Computed values

[DFT-PBE] ordered Al0.5In0.5 (P4/mmm, no. 123): volume per atom = 22.1 Å³/atom